Within r²SCAN + T-matrix and Boltzmann transport, substitutional erbium in cubic diamond (carbon) (1×10²⁰ cm⁻³ of defects in the +1 charge state, neglecting phonon-carrier scattering) (remark: this method missed its lab check on dopants that give free carriers; rough, as its electronic state depends on the k-points; its structure depends on the supercell's size) is found to have an average mass-only phonon-defect scattering rate at 4 THz of 19 ns⁻¹, an average mass-only phonon-defect scattering rate at 6 THz of 990 ns⁻¹, an average mass-only phonon-defect scattering rate at 8 THz of 320 ns⁻¹, an average mass-only phonon-defect scattering rate at 12 THz of 80 ns⁻¹, an average mass-only phonon-defect scattering rate at 16 THz of 55 ns⁻¹ and an average mass-only phonon-defect scattering rate at 24 THz of 76 ns⁻¹.
La on Ga's site in ZnInGaO4 [R3m] (ordered model, neutral, 1e20 defects/cm³) was studied in PBEsol (partly with r²SCAN force constants) + T-matrix and Boltzmann transport (remark: the same calculation in r2SCAN missed its lab check; the real, disordered material conducts heat much less well), where its average mass-only phonon-defect scattering rate at 1.5 THz equals 0.73 ns⁻¹.